DFT results

HSE06@PBE run on ordered Sn0.5Ge0.5Si2N4 (Pm) finished: computed band gap = 4.21 eV
r2SCAN meta-GGA run on Hf2ZrWN4 (Cmmm) finished: computed band gap = 0.00 eV
PBE0@PBE run on ZrI4 (C2/c), -2.25% (001) biaxial strain, out-of-plane dimension fixed finished: computed band gap = 3.28 eV
DFT (PBE) run on AuAg3 (P63/mmc) finished: computed band gap = 0.00 eV